Simulation summary

Compound  System  Method  Remark  Result
wurtzite Al0.67Sc0.33N(0001) capacitor with short-circuited Al(111) electrodes  8 cation planes thick, ordered alloy with zigzag chains of the rarer cation, fcc Al strained to fit the film, abrupt single-domain model, with 1/3 H added for each outermost cation at its top interface, polarized away from the top interface, planes counted from the interface that the polarization points away from  r²SCAN+rVV10  not checked against measurements; an electrode reconstructed  out-of-plane polar displacement of cations relative to anions in cation layer 7 0.50 Å; out-of-plane polar displacement of cations relative to anions in cation layer 8 0.55 Å
slab of hexagonal wurtzite Ga0.67Sc0.33N(0001) in contact on both sides with the Mo-terminated surface of short-circuited MoN(0001) electrodes  8 cation planes thick, ordered alloy with zigzag chains of the rarer cation, NiAs-type MoN strained to fit the film, single domain, planes counted from the interface that the polarization points away from  r²SCAN+rVV10  not checked against measurements; an interface reacted  out-of-plane polar displacement of cations relative to anions in cation layer 7 0.63 Å; out-of-plane polar displacement of cations relative to anions in cation layer 8 -1.41 Å
a shorted capacitor of tetragonal (P4mm) PbTiO3 (001) between SrO-ended SrRuO3(001) electrodes  17 cation planes thick, ending in TiO2, cubic perovskite SrRuO3 strained to fit the film, abrupt single-domain model, with Al in place of all the outermost cations at its top interface, polarized toward the top interface, planes counted from the interface that the polarization points away from  r²SCAN+rVV10  not checked against measurements  out-of-plane polar displacement of cations relative to anions in cation layer 7 0.29 Å; out-of-plane polar displacement of cations relative to anions in cation layer 8 0.37 Å; out-of-plane polar displacement of cations relative to anions in cation layer 9 0.29 Å; out-of-plane polar displacement of cations relative to anions in cation layer 10 0.37 Å; out-of-plane polar displacement of cations relative to anions in cation layer 11 0.29 Å; out-of-plane polar displacement of cations relative to anions in cation layer 12 0.37 Å
short-circuited CoAl(001)/AlN(0001)/CoAl(001) capacitor with a wurtzite film and Al-terminated electrodes  8-cation-plane slab, CoAl of CsCl type strained in plane to fit the ferroelectric, abrupt interfaces, no domain walls, counting from the interface where P points into the film  r²SCAN+rVV10  not checked against measurements  out-of-plane polar displacement of cations relative to anions in cation layer 7 0.61 Å; out-of-plane polar displacement of cations relative to anions in cation layer 8 0.63 Å
wurtzite GaN(0001) capacitor with short-circuited Pd(111) electrodes  t_FE = 8 cation layers, Pd (fcc) strained to the FE, abrupt interfaces, single domain, P pointing toward higher layer numbers  r²SCAN+rVV10  not checked against measurements  out-of-plane polar displacement of cations relative to anions in cation layer 7 0.64 Å; out-of-plane polar displacement of cations relative to anions in cation layer 8 0.69 Å
tetragonal BaTiO3(001) film (space group P4mm) between two short-circuited RuO2-terminated SrRuO3(001) electrodes  thickness 17 cation planes, terminated by BaO, in-plane biaxial strain -3%, SrRuO3 in the cubic perovskite structure strained to match the ferroelectric, abrupt junctions, single-domain state, plane 1 at the interface that P points away from  r²SCAN+rVV10  not checked against measurements  out-of-plane polar displacement of cations relative to anions in cation layer 7 0.18 Å; out-of-plane polar displacement of cations relative to anions in cation layer 8 0.19 Å; out-of-plane polar displacement of cations relative to anions in cation layer 9 0.18 Å; out-of-plane polar displacement of cations relative to anions in cation layer 10 0.19 Å; out-of-plane polar displacement of cations relative to anions in cation layer 11 0.18 Å; out-of-plane polar displacement of cations relative to anions in cation layer 12 0.19 Å
MFM capacitor at 0 V (ferroelectric: tetragonal P4mm PbTiO3 (001), both electrodes: Pd (001))  16 cation planes thick, ending in TiO2 below and PbO above, fcc Pd strained to fit the film, abrupt single-domain model, polarized toward the top interface, planes counted from the interface that the polarization points away from  r²SCAN+rVV10  not checked against measurements  out-of-plane polar displacement of cations relative to anions in cation layer 7 0.31 Å; out-of-plane polar displacement of cations relative to anions in cation layer 8 0.42 Å; out-of-plane polar displacement of cations relative to anions in cation layer 9 0.31 Å; out-of-plane polar displacement of cations relative to anions in cation layer 10 0.42 Å; out-of-plane polar displacement of cations relative to anions in cation layer 11 0.31 Å; out-of-plane polar displacement of cations relative to anions in cation layer 12 0.42 Å
a shorted capacitor of wurtzite AlN (0001) between W(110) electrodes  12 cation planes thick, bcc W strained to fit the film, abrupt single-domain model, planes counted from the interface that the polarization points away from  r²SCAN+rVV10  not checked against measurements  out-of-plane polar displacement of cations relative to anions in cation layer 7 0.60 Å; out-of-plane polar displacement of cations relative to anions in cation layer 8 0.60 Å; out-of-plane polar displacement of cations relative to anions in cation layer 9 0.59 Å; out-of-plane polar displacement of cations relative to anions in cation layer 10 0.59 Å; out-of-plane polar displacement of cations relative to anions in cation layer 11 0.60 Å; out-of-plane polar displacement of cations relative to anions in cation layer 12 0.63 Å
a shorted capacitor of wurtzite Al0.67Sc0.33N (0001) between Pt(111) electrodes  16 cation planes thick, ordered alloy with zigzag chains of the rarer cation, fcc Pt strained to fit the film, abrupt single-domain model, planes counted from the interface that the polarization points away from  r²SCAN+rVV10  not checked against measurements  out-of-plane polar displacement of cations relative to anions in cation layer 7 0.51 Å; out-of-plane polar displacement of cations relative to anions in cation layer 8 0.51 Å; out-of-plane polar displacement of cations relative to anions in cation layer 9 0.51 Å; out-of-plane polar displacement of cations relative to anions in cation layer 10 0.51 Å; out-of-plane polar displacement of cations relative to anions in cation layer 11 0.51 Å; out-of-plane polar displacement of cations relative to anions in cation layer 12 0.51 Å
metal–ferroelectric–metal stack (P4mm BaTiO3 (001) film, RuAl (001) electrodes with Ru termination, short-circuited)  16 cation planes thick, ending in TiO2 below and BaO above, CsCl-type RuAl strained to fit the film, abrupt single-domain model, polarized toward the top interface, planes counted from the interface that the polarization points away from  r²SCAN+rVV10  not checked against measurements; the electrode is strained by up to 5.9%  out-of-plane polar displacement of cations relative to anions in cation layer 7 0.09 Å; out-of-plane polar displacement of cations relative to anions in cation layer 8 0.07 Å; out-of-plane polar displacement of cations relative to anions in cation layer 9 0.09 Å; out-of-plane polar displacement of cations relative to anions in cation layer 10 0.07 Å; out-of-plane polar displacement of cations relative to anions in cation layer 11 0.09 Å; out-of-plane polar displacement of cations relative to anions in cation layer 12 0.07 Å
short-circuited TiN(111)/Al0.67Sc0.33N(0001)/TiN(111) capacitor with a wurtzite film and Ti-terminated electrodes  8 cation planes thick, ordered alloy with zigzag chains of the rarer cation, rock-salt TiN strained to fit the film, abrupt single-domain model, with 1 N added for each outermost cation at its top interface, polarized toward the top interface, planes counted from the interface that the polarization points away from  r²SCAN+rVV10  not checked against measurements; the electrode is strained by up to 5.6%  out-of-plane polar displacement of cations relative to anions in cation layer 7 0.55 Å; out-of-plane polar displacement of cations relative to anions in cation layer 8 0.56 Å
a shorted capacitor of wurtzite Al0.67Sc0.33N (0001) between Ta-ended TaN(111) electrodes  8 cation planes thick, ordered alloy with zigzag chains of the rarer cation, rock-salt TaN strained to fit the film, abrupt single-domain model, planes counted from the interface that the polarization points away from  r²SCAN+rVV10  not checked against measurements; the electrode is strained by up to 5.4%  out-of-plane polar displacement of cations relative to anions in cation layer 7 0.47 Å; out-of-plane polar displacement of cations relative to anions in cation layer 8 0.44 Å
MFM capacitor at 0 V (ferroelectric: tetragonal P4mm PbTiO3 (001), both electrodes: Pt (001))  21 cation planes thick, ending in TiO2, fcc Pt strained to fit the film, abrupt single-domain model, planes counted from the interface that the polarization points away from  r²SCAN+rVV10  not checked against measurements  out-of-plane polar displacement of cations relative to anions in cation layer 7 0.32 Å; out-of-plane polar displacement of cations relative to anions in cation layer 8 0.44 Å; out-of-plane polar displacement of cations relative to anions in cation layer 9 0.32 Å; out-of-plane polar displacement of cations relative to anions in cation layer 10 0.44 Å; out-of-plane polar displacement of cations relative to anions in cation layer 11 0.33 Å; out-of-plane polar displacement of cations relative to anions in cation layer 12 0.44 Å
short-circuited NiSi2(001)/AlN(0001)/NiSi2(001) capacitor with a wurtzite film and Si-terminated electrodes  8 cation planes thick, fluorite-type NiSi2 strained to fit the film, abrupt single-domain model, planes counted from the interface that the polarization points away from  r²SCAN+rVV10  not checked against measurements; an electrode reconstructed  out-of-plane polar displacement of cations relative to anions in cation layer 7 0.60 Å; out-of-plane polar displacement of cations relative to anions in cation layer 8 0.62 Å
a shorted capacitor of wurtzite Al0.67Sc0.33N (0001) between Ru-ended RuAl(001) electrodes  8 cation planes thick, ordered alloy with zigzag chains of the rarer cation, CsCl-type RuAl strained to fit the film, abrupt single-domain model, planes counted from the interface that the polarization points away from  r²SCAN+rVV10  not checked against measurements; the electrode is strained by up to 5.5%  out-of-plane polar displacement of cations relative to anions in cation layer 7 0.47 Å; out-of-plane polar displacement of cations relative to anions in cation layer 8 0.48 Å
metal–ferroelectric–metal stack (P4mm BaTiO3 (001) film, RhAl (001) electrodes with Rh termination, short-circuited)  16 cation planes thick, ending in TiO2 below and BaO above, CsCl-type RhAl strained to fit the film, abrupt single-domain model, polarized toward the top interface, planes counted from the interface that the polarization points away from  r²SCAN+rVV10  not checked against measurements; the electrode is strained by up to 5.7%  out-of-plane polar displacement of cations relative to anions in cation layer 7 0.15 Å; out-of-plane polar displacement of cations relative to anions in cation layer 8 0.13 Å; out-of-plane polar displacement of cations relative to anions in cation layer 9 0.15 Å; out-of-plane polar displacement of cations relative to anions in cation layer 10 0.13 Å; out-of-plane polar displacement of cations relative to anions in cation layer 11 0.15 Å; out-of-plane polar displacement of cations relative to anions in cation layer 12 0.13 Å
short-circuited TaN(111)/GaN(0001)/TaN(111) capacitor with a wurtzite film and N-terminated electrodes  abrupt monodomain MFM stack, film of 8 cation layers, rs-TaN strained to its lattice, layers numbered from tail to head of P  r²SCAN+rVV10  not checked against measurements; an electrode reconstructed  out-of-plane polar displacement of cations relative to anions in cation layer 7 0.63 Å; out-of-plane polar displacement of cations relative to anions in cation layer 8 0.62 Å
MFM capacitor at 0 V (ferroelectric: tetragonal P4mm PbTiO3 (001), both electrodes: Al (001))  17 cation planes thick, ending in PbO, fcc Al strained to fit the film, abrupt single-domain model, planes counted from the interface that the polarization points away from  r²SCAN+rVV10  not checked against measurements  out-of-plane polar displacement of cations relative to anions in cation layer 7 0.45 Å; out-of-plane polar displacement of cations relative to anions in cation layer 8 0.33 Å; out-of-plane polar displacement of cations relative to anions in cation layer 9 0.45 Å; out-of-plane polar displacement of cations relative to anions in cation layer 10 0.33 Å; out-of-plane polar displacement of cations relative to anions in cation layer 11 0.45 Å; out-of-plane polar displacement of cations relative to anions in cation layer 12 0.33 Å
short-circuited TaN(111)/Al0.75Y0.25N(0001)/TaN(111) capacitor with a wurtzite film and Ta-terminated electrodes  TaN in the rock-salt structure constrained to the film's in-plane cell, ordered alloy 8 cationic layers thick with minority cations along zigzag chains, one domain, sharp interfaces, polarization directed away from the electrode next to the first layer  r²SCAN+rVV10  not checked against measurements; the electrode is strained by up to 7.8%; an electrode reconstructed  out-of-plane polar displacement of cations relative to anions in cation layer 7 0.60 Å; out-of-plane polar displacement of cations relative to anions in cation layer 8 0.57 Å
short-circuited Zr(0001)/wurtzite AlN(0001)/Zr(0001) capacitor  8 cation planes thick, hcp Zr strained to fit the film, single domain, planes counted from the interface that the polarization points away from  r²SCAN+rVV10  not checked against measurements; an electrode reconstructed; an interface reacted  out-of-plane polar displacement of cations relative to anions in cation layer 7 0.60 Å; out-of-plane polar displacement of cations relative to anions in cation layer 8 0.62 Å
MFM capacitor at 0 V (ferroelectric: tetragonal P4mm BaTiO3 (001), both electrodes: Pt (001))  21 cation planes thick, ending in TiO2, fcc Pt strained to fit the film, abrupt single-domain model, planes counted from the interface that the polarization points away from  r²SCAN+rVV10  not checked against measurements  out-of-plane polar displacement of cations relative to anions in cation layer 7 0.12 Å; out-of-plane polar displacement of cations relative to anions in cation layer 8 0.10 Å; out-of-plane polar displacement of cations relative to anions in cation layer 9 0.12 Å; out-of-plane polar displacement of cations relative to anions in cation layer 10 0.10 Å; out-of-plane polar displacement of cations relative to anions in cation layer 11 0.12 Å; out-of-plane polar displacement of cations relative to anions in cation layer 12 0.10 Å
wurtzite Al0.86Sc0.14N(0001) capacitor with short-circuited Mo(111) electrodes  8 cation planes thick, ordered alloy with zigzag chains of the rarer cation, bcc Mo strained to fit the film, abrupt single-domain model, planes counted from the interface that the polarization points away from  r²SCAN+rVV10  not checked against measurements; the electrode is strained by up to 5.8%  out-of-plane polar displacement of cations relative to anions in cation layer 7 0.57 Å; out-of-plane polar displacement of cations relative to anions in cation layer 8 0.59 Å
a shorted capacitor of polar (Pca21) Hf0.5Zr0.5O2 (001) between Mo(110) electrodes  8 cation planes thick, ordered alloy, bcc Mo strained to fit the film, abrupt single-domain model, polarization counted from cubic fluorite, with 1/2 O added for each outermost cation at its top interface, polarized away from the top interface, planes counted from the interface that the polarization points away from  r²SCAN+rVV10  not checked against measurements  out-of-plane polar displacement of cations relative to anions in cation layer 7 0.29 Å
a shorted capacitor of wurtzite Zn0.67Mg0.33O (0001) between Pt(111) electrodes  8 cation planes thick, ordered alloy with zigzag chains of the rarer cation, fcc Pt strained to fit the film, abrupt single-domain model, planes counted from the interface that the polarization points away from  r²SCAN+rVV10  not checked against measurements  out-of-plane polar displacement of cations relative to anions in cation layer 7 0.62 Å; out-of-plane polar displacement of cations relative to anions in cation layer 8 0.68 Å
short-circuited NbN(111)/Zn0.67Mg0.33O(0001)/NbN(111) capacitor with a wurtzite film and N-terminated electrodes  NbN in the rock-salt structure constrained to the film's in-plane cell, ordered alloy 8 cationic layers thick with minority cations along zigzag chains, one domain, sharp interfaces, polarization directed away from the electrode next to the first layer  r²SCAN+rVV10  not checked against measurements; an electrode reconstructed  out-of-plane polar displacement of cations relative to anions in cation layer 7 0.61 Å; out-of-plane polar displacement of cations relative to anions in cation layer 8 0.63 Å
MFM capacitor at 0 V (ferroelectric: tetragonal P4mm PbZr0.5Ti0.5O3 (001), both electrodes: Pt (001))  17 cation planes thick, ending in (Zr,Ti)O2, ordered alloy, fcc Pt strained to fit the film, abrupt single-domain model, planes counted from the interface that the polarization points away from  r²SCAN+rVV10  not checked against measurements  out-of-plane polar displacement of cations relative to anions in cation layer 7 0.35 Å; out-of-plane polar displacement of cations relative to anions in cation layer 8 0.47 Å; out-of-plane polar displacement of cations relative to anions in cation layer 9 0.35 Å; out-of-plane polar displacement of cations relative to anions in cation layer 10 0.47 Å; out-of-plane polar displacement of cations relative to anions in cation layer 11 0.35 Å; out-of-plane polar displacement of cations relative to anions in cation layer 12 0.47 Å
a shorted capacitor of tetragonal (P4mm) PbZr0.5Ti0.5O3 (001) between O-ended RuO2(101) electrodes  11 cation planes thick, ending in PbO, ordered alloy, rutile RuO2 strained to fit the film, single domain, planes counted from the interface that the polarization points away from  r²SCAN+rVV10  not checked against measurements; the electrode is strained by up to 5.5%; an interface reacted  out-of-plane polar displacement of cations relative to anions in cation layer 7 0.41 Å; out-of-plane polar displacement of cations relative to anions in cation layer 8 0.31 Å; out-of-plane polar displacement of cations relative to anions in cation layer 9 0.41 Å; out-of-plane polar displacement of cations relative to anions in cation layer 10 0.30 Å; out-of-plane polar displacement of cations relative to anions in cation layer 11 0.69 Å
short-circuited IrAl(001)/Al0.67Sc0.33N(0001)/IrAl(001) capacitor with a wurtzite film and Ir-terminated electrodes  8 cation planes thick, ordered alloy with zigzag chains of the rarer cation, CsCl-type IrAl strained to fit the film, abrupt single-domain model, planes counted from the interface that the polarization points away from  r²SCAN+rVV10  not checked against measurements; the electrode is strained by up to 5.7%  out-of-plane polar displacement of cations relative to anions in cation layer 7 0.48 Å; out-of-plane polar displacement of cations relative to anions in cation layer 8 0.52 Å
wurtzite AlN(0001) capacitor with short-circuited Cu(001) electrodes  t_FE = 8 cation layers, Cu (fcc) strained to the FE, abrupt interfaces, single domain, P pointing toward higher layer numbers  r²SCAN+rVV10  not checked against measurements; the electrode is strained by up to 6.4%  out-of-plane polar displacement of cations relative to anions in cation layer 7 0.57 Å; out-of-plane polar displacement of cations relative to anions in cation layer 8 0.62 Å
tetragonal PbZr0.5Ti0.5O3(001) film (space group P4mm) between two short-circuited MoO2-terminated SrMoO3(001) electrodes  17 cation planes thick, ending in PbO, ordered alloy, cubic perovskite SrMoO3 strained to fit the film, abrupt single-domain model, planes counted from the interface that the polarization points away from  r²SCAN+rVV10  not checked against measurements  out-of-plane polar displacement of cations relative to anions in cation layer 7 0.43 Å; out-of-plane polar displacement of cations relative to anions in cation layer 8 0.32 Å; out-of-plane polar displacement of cations relative to anions in cation layer 9 0.43 Å; out-of-plane polar displacement of cations relative to anions in cation layer 10 0.32 Å; out-of-plane polar displacement of cations relative to anions in cation layer 11 0.43 Å; out-of-plane polar displacement of cations relative to anions in cation layer 12 0.32 Å
a shorted capacitor of wurtzite AlN (0001) between SrO-ended SrNbO3(001) electrodes  8 cation planes thick, cubic perovskite SrNbO3 strained to fit the film, abrupt single-domain model, planes counted from the interface that the polarization points away from  r²SCAN+rVV10  not checked against measurements; the electrode is strained by up to 5.7%; an electrode reconstructed  out-of-plane polar displacement of cations relative to anions in cation layer 7 0.54 Å; out-of-plane polar displacement of cations relative to anions in cation layer 8 0.49 Å
MFM capacitor at 0 V (ferroelectric: tetragonal P4mm PbTiO3 (001), both electrodes: Cu (001))  17 cation planes thick, ending in PbO, fcc Cu strained to fit the film, abrupt single-domain model, planes counted from the interface that the polarization points away from  r²SCAN+rVV10  not checked against measurements; the electrode is strained by up to 8.7%  out-of-plane polar displacement of cations relative to anions in cation layer 7 0.37 Å; out-of-plane polar displacement of cations relative to anions in cation layer 8 0.28 Å; out-of-plane polar displacement of cations relative to anions in cation layer 9 0.37 Å; out-of-plane polar displacement of cations relative to anions in cation layer 10 0.28 Å; out-of-plane polar displacement of cations relative to anions in cation layer 11 0.37 Å; out-of-plane polar displacement of cations relative to anions in cation layer 12 0.28 Å